Simulation summary

PBEsol+DMFT at 600 K with a fixed double counting gives Y3MnNi8 in R-3m (double counting: fixed, kelvin: 600) a DMFT magnetic-ion character of the band-edge states (lesser of the two edge values, 0 if there is no gap or a broad band defines it) of 0.0 %.